DFT results

| Crystal | Space group | System | Functional | Remark | Result |
|---|---|---|---|---|---|
| gaseous InMe(PH3) | - | name: methyl(phosphine)indium | binary-encounter-Bethe (BEB) theory on Hartree-Fock orbitals with an ωB97M-V threshold | not checked against measurements | electron-impact ionization rate coefficient (Maxwellian electrons, kT = 2 eV) 1.2e-15 m³/s; electron-impact ionization rate coefficient (Maxwellian electrons, kT = 3 eV) 6.1e-15 m³/s; electron-impact ionization rate coefficient (Maxwellian electrons, kT = 5 eV) 2.7e-14 m³/s; electron-impact ionization rate coefficient (Maxwellian electrons, kT = 10 eV) 1.1e-13 m³/s |
| clean Si(100)-p(2×2) surface with asymmetric dimers | - | surface Si atom (bonded to 3 Si, and to Ta of the adsorbate; 0.4 Å below the adsorbate-free surface's top heavy atom) beside intact adsorbed TaCl5, 0.85 nm⁻² coverage | r²SCAN ΔSCF on r²SCAN+rVV10 geometries | its lab check passed, but had no case like this; partly dissociated, with a bond stretched by over 18%; at best metastable, as a reacted form is lower | core-level Si 2p3/2 binding energy (from the vacuum level of the adsorbate-free surface, calibrated to one measured line) 104.06 eV; core-level Si 2p3/2 binding-energy shift (relative to the substrate's own line) -0.19 eV; initial-state part of the Si 2p3/2 shift (relative to the substrate's own line) -0.19 eV; final-state (screening) part of the Si 2p3/2 shift (relative to the substrate's own line) 0.00 eV |
| amorphous In-Ga-Zn oxide (In:Ga:Zn = 2:1:1) | - | O atom (bonded to 2 In and 1 Ga; 2.65 Å from the defect) at interstitial H (charge -1; as a hydroxyl; nearest metals Ga at 2.4 Å, In at 2.7 Å, In at 2.7 Å, In at 2.8 Å and In at 2.8 Å) | LAK on r²SCAN geometries | such values missed their lab check; a learned potential made the glass; metals trap two of the electrons, and in HSE06 such forms are almost never as stable as charge +1 | quadrupole coupling C_Q of ¹⁷O 4.74 MHz |
| second transition state in the aqueous oxidation of the Si-Ge bond of SiF3-GeH3 (a cluster model of SiGe) by peracetic acid | - | 3 further explicit waters, etchant at 1 mol/L, multistep oxidation; at this point: Ge-O forms, Si-Ge breaks, O-O breaks and H transfer | ωB97M-V/SMD//B3LYP-D4 | - | Si-Ge Wiberg bond order (bond to the leaving group) 0.68; intrinsic atomic orbital charge on the central Si 1.76 e; intrinsic atomic orbital charge on the leaving Ge 0.17 e |
| a-In–Ga–Zn–O with cation ratio In:Ga:Zn = 2:1:2 | - | In atom (neighbours O at 2.10, 2.12, 2.17, 2.19 and 2.25 Å; nearest metal In at 3.24 Å; 2.22 Å from the defect) at an O vacancy (charge +1; the missing O was bonded to 2 In, 1 Ga and 1 Zn; nearest metals Zn at 1.9 Å, In at 2.2 Å, Ga at 2.4 Å, In at 2.6 Å and Zn at 3.1 Å) | HSE06 on r²SCAN geometries | a learned potential made the glass; it may ionize in a larger cell; this form is never the stable one in HSE06 | net s spin on the atom (in its PAW sphere) 0.022 electrons; net p spin on the atom (in its PAW sphere) 0.008 electrons; net d spin on the atom (in its PAW sphere) 0.005 electrons |
| gas-phase reaction SiEt4 + NH3 → SiEt3(NH2) + C2H6 | - | - | PBE0-D3(BJ) | not checked against measurements; the barrier from the reactants' complex may be much higher | activation enthalpy at 298 K (one step, from separated reactants) 213.5 kJ/mol; activation entropy at 298 K and 1 bar (one step, from separated reactants) -146 J/(mol K) |
| tantalum | #229 | Rh solute atom at an Ta lattice site, coherent TB on (112),, translated along the interface relative to the ideal geometry | PBEsol on r²SCAN geometries | not checked against measurements | segregation energy (on the site nearest the fault plane, negative if bound) 0.109 eV; segregation energy (on the lowest site near the fault, negative if bound) 0.116 eV |
| pair of neutral Si and Mo atoms in vacuum | - | lowest electronic state found, positive when Mo carries the partial positive charge | scalar-relativistic r²SCAN | - | dipole moment (0.5 Å apart) 4.83 D; dipole moment (0.6 Å apart) 5.30 D; dipole moment (0.7 Å apart) 4.08 D; dipole moment (0.8 Å apart) 2.47 D; dipole moment (0.9 Å apart) 1.66 D; dipole moment (1 Å apart) 1.46 D |
| Ge–Si oxidation by HO$_2$⁻(aq) in SiGe modeled as the Ge(OH)$_2$F-SiH$_3$ cluster | - | microsolvated by 3 additional H2O, c(etchant) = 1 mol/L, oxidation in multiple steps | PBE0-D3(BJ)/SMD//B3LYP-D4 | this method missed its lab check; the change with temperature is unreliable; ωB97M-V's barriers for Ge and SiGe are far above those from measured etch rates | log10 of the Eyring rate per bond in s⁻¹ (80 °C, 1 mol/L of etchant) 3.2 |
| bare RuAl(110) | - | surface Ru atom (bonded to 6 Al and 4 Ru, and to Cl of the adsorbate; 0.2 Å above the adsorbate-free surface's top heavy atom; one of 4 alike) beside intact adsorbed NbCl5, coverage 1.00 per nm² | r²SCAN ΔSCF on r²SCAN+rVV10 geometries | its lab check passed, but had no case like this; at best metastable, as a reacted form is lower | core-level Ru 3d5/2 binding-energy shift (relative to the substrate's own line) 0.28 eV; initial-state part of the Ru 3d5/2 shift (relative to the substrate's own line) 0.39 eV; final-state (screening) part of the Ru 3d5/2 shift (relative to the substrate's own line) -0.11 eV |
| the reactant complex of the gas-phase ligand exchange Ru(CH3)Cp(CO)2 + AlH3 → RuHCp(CO)2 + AlH2(CH3) | - | singlet | PBE0-D3(BJ)//ωB97X-D3(BJ) | not checked against measurements | enthalpy at 298 K relative to the separated reactants -28.9 kJ/mol |
| magnesium oxide | #225 | zinc diffusing interstitially, path: the lowest for long-range travel, charge +2 | DFT (r2SCAN) | not checked against measurements | migration barrier at a hydrostatic volume change of -1.5% 0.847 eV; migration barrier at a hydrostatic volume change of +1.5% 0.829 eV; migration barrier at -2% biaxial strain in the (001) plane in the most favourable orientation 0.702 eV; migration barrier at +2% biaxial strain in the (001) plane in the most favourable orientation 0.494 eV; migration barrier at -1% strain under uniaxial stress along [110] in the most favourable orientation 0.789 eV; migration barrier at +1% strain under uniaxial stress along [110] in the most favourable orientation 0.699 eV |
| a-In–Ga–Zn–O with cation ratio In:Ga:Zn = 1:3:2 | - | Zn atom (neighbours O at 1.87, 1.97, 1.99 and 2.00 Å; nearest metal Zn at 3.08 Å; 2.41 Å from the defect) at interstitial H (charge +1; as a hydroxyl; nearest metals Zn at 2.4 Å, In at 2.4 Å, Zn at 2.5 Å, Zn at 2.7 Å and Zn at 2.7 Å) | HSE06 on r²SCAN geometries | such values missed their lab check; a learned potential made the glass | quadrupole coupling C_Q of ⁶⁷Zn 32.5 MHz; field-gradient asymmetry η 0.42 |
| pair of neutral Te and Pt atoms in vacuum | - | lowest electronic state identified | scalar-relativistic r²SCAN | - | energy of the next electron configuration found above the lowest (1.6 Å apart) 0.95 eV; energy of the next electron configuration found above the lowest (1.8 Å apart) 0.96 eV; energy of the next electron configuration found above the lowest (2 Å apart) 0.98 eV; energy of the next electron configuration found above the lowest (2.2 Å apart) 0.98 eV |
| amorphous In-Ga-Zn oxide (In:Ga:Zn = 2:1:3) | - | Zn atom (neighbours O at 1.98, 2.01, 2.03 and 2.03 Å; nearest metal Zn at 2.90 Å; 1.84 Å from the defect) at an O vacancy (charge +2; the missing O was bonded to 1 In, 1 Ga and 2 Zn; nearest metals Zn at 1.8 Å, In at 2.1 Å, Zn at 2.5 Å, Ga at 2.7 Å and Zn at 3.1 Å) | r²SCAN ΔSCF | not checked against measurements; a learned potential made the glass; includes a lasting rearrangement of the glass; without the cell's charged background, about 0.2 eV higher per unit of positive charge | core-level Zn 2p binding-energy shift (relative to its element's mean in the defect-free film) 0.88 eV |
| gaseous Zn(SiMe3)2 | - | name: bis(trimethylsilyl)zinc | ωB97M-V without VV10//ωB97X-D3(BJ) | not checked against measurements | mean static electronic polarizability 25.2 Å³ |
| α-cristobalite SiO$_2$(101) slab with single (Q3) silanols at a coverage of 4.9 nm⁻² | - | Cl atom (in Cl3H2HfO2Y; bonded to Hf; accepting an H bond from O; one of 3 alike) of the adsorbed product of the step Y-O-H* + HfCl4 → Y-O-HfCl3* + HCl (earlier: YCp3 binds at O-H and loses Cp as CpH, then H2O replaces the grafted group's Cp with OH, releasing CpH (twice)), 0.61 nm⁻² coverage | HSE06 ΔSCF on r²SCAN+rVV10 geometries | not checked against measurements; one OH had gained or lost an atom beforehand, which the equation doesn't show; the product may have lower forms | core-level Cl 2p3/2 binding-energy shift (relative to Cl bonded to Hf in gaseous HfCl4) -0.72 eV |
| pristine am-InGaZnO$_4$ surface | - | surface Ga atom (bonded to 3 O, and to Cl of the adsorbate; 1.1 Å below the adsorbate-free surface's top heavy atom) beside reacted SiCl4 (split into Cl3Si (on O and Zn) and Cl (on Ga)), 0.86 nm⁻² coverage | r²SCAN+rVV10 | one small patch, and a learned potential made the glass; other products may be lower | shortest bond length Ga-O 1.81 Å; longest bond length Ga-O 1.89 Å; bond length Ga-Cl (to the adsorbate) 2.13 Å |
| rutile titanium dioxide | - | B$_{Ti}$ | DFT (r2SCAN) | - | Bader charge of the B atom (defect charge +3) 2.43 e; Bader charge of the B atom (defect charge -1) 2.43 e |
| the gas-phase reaction TiCp(OMe)3 → Ti(OMe)3 + Cp | - | - | ωB97M-V//PBE0-D3(BJ) | not checked against measurements; unsure, as CCSD(T) disagrees | bond dissociation enthalpy at 298 K 282.5 kJ/mol; Gibbs energy of reaction at 298 K and 1 bar 208 kJ/mol; Gibbs energy of reaction at 500 K and 1 bar 159 kJ/mol; Gibbs energy of reaction at 700 K and 1 bar 112 kJ/mol |
| interstitial N$_2$ molecule in a-InGaO with In:Ga = 2:1 | - | void-adjacent site where it sits as molecular N$_2$ in charge state 0, neither N bonded to a metal, E$_F$ at the CBM, relative to N$_2$ gas | HISS | a learned potential made the glass; not checked against measurements; without dispersion; one site in one model | formation energy (charge 0) 1.03 eV |
| a single Ag adatom on bare AlN(10-10) | - | - | r²SCAN+rVV10 | - | distance to the nearest N atom (at the easiest hop's saddle) 2.60 Å; height above the clean surface's outermost atom (at the easiest hop's saddle) 1.65 Å; Bader charge (at the easiest hop's saddle) -0.07 e; magnitude of its Hirshfeld spin moment (at the easiest hop's saddle) 0.45 μB |
| hydroxylated monoclinic HfO$_2$ (001) facet with 7.6 μ-OH groups per nm² | - | surface Hf atom (bonded to 6 O; 1.2 Å below the surface's top heavy atom; one of 4 alike) | r²SCAN on r²SCAN+rVV10 geometries | - | Bader charge of Hf (ground state) 2.61 e; Bader charge of Hf (with the core hole, counting its charge) 2.76 e |
| ion-pair production in the gas phase (e + SbCl$_2$(NCO) → SbCl$_2$⁺ + NCO⁻ + e) | - | - | r²SCAN-D4//ωB97X-D3(BJ) | not checked against measurements | thermochemical threshold energy at 0 K 8.24 eV |
| Pd_4 supported on single-layer h-BN | - | most stable of the structures adsorbed flat | r²SCAN+rVV10 | - | shortest Pd-Pd distance within the cluster 2.55 Å; shortest distance to a surface B atom 2.22 Å; net Bader charge on the cluster 0.09 e; net Hirshfeld spin moment on the cluster 2.0 μB; adhesion energy against the free cluster frozen in this shape (positive if bound) 1.47 eV |
| gaseous MoOS2 | - | name: oxodisulfidomolybdenum | PBE0-D3(BJ)//ωB97X-D3(BJ) | not checked against measurements | vertical ionization energy 9.25 eV; adiabatic ionization energy (the cation is rearranged) 8.23 eV; vertical electron affinity 3.20 eV; adiabatic electron affinity 3.53 eV; anion vertical detachment energy 3.95 eV |
| amorphous Si$_3$N$_4$ surface with 4.3 NH$_2$ nm⁻² and 4.3 NH nm⁻² | - | reaction C2H3O2* + H* → AcOH at a full inhibitor layer of acetic acid (bound by AcOH + NH2* → C2H3O2* + NH3; 4.3 per nm²), A = 1.16 nm² per cell | r²SCAN+rVV10 | this method missed its lab check on layers' densities and losses; a higher saddle may lie on the way; its edge-sharing tetrahedra may be unusually reactive; one patch of a glass that a learned potential made; the saddle may be that of another motion; the slab has a lower form | activation barrier 2.13 eV |
| metathesis reaction MoOCl$_3$ + AlH$_3$ → MoH(O)Cl$_2$ + AlH$_2$Cl in the gas phase | - | - | ωB97X-D3(BJ) | - | reaction entropy at 298 K and 1 bar 12.5 J/(mol K); zero-point contribution to the reaction enthalpy 5.1 kJ/mol |
| gas-phase dissociative ionization e⁻ + HfCp(NH2) → Hf(NH2)⁺ + Cp + 2 e⁻ | - | - | r²SCAN-D4//ωB97X-D3(BJ) | not checked against measurements | thermochemical threshold energy at 0 K 10.53 eV |
| wurtzite-type GaN with lutetium substituted on 41.7% of the cation sites | - | stress-free, Ga$_{28}$Lu$_{20}$N$_{48}$ SQS supercell, one configuration | r²SCAN+rVV10 | - | volume per cation site 26.52 Å³; c/a ratio 1.551; mean internal parameter u 0.3901 |
| gaseous NbOBr3 | - | name: tribromooxoniobium | r²SCAN-D4//ωB97X-D3(BJ) | not checked against measurements | vertical ionization energy 10.50 eV; adiabatic ionization energy 10.56 eV; vertical electron affinity 1.66 eV; adiabatic electron affinity 2.19 eV; anion vertical detachment energy 2.49 eV |
| bare Pt(111) | - | tetrakis(dimethylamido)hafnium adsorbed on a full inhibitor layer of bis(dimethylamino)dimethylsilane (bound by SiMe2(NMe2)2 → SiC6H17N2* + ½ H2; 1.2 per nm²), less one molecule per cell,, 1.67 nm² cell, gas at 10 Pa | transition-state theory on rev-vdW-DF2//r²SCAN+rVV10 | not checked against measurements; with estimated vibrations | log10 of the equilibrium fractional coverage by the intact molecule, ignoring reactions (250 °C) 0.0 |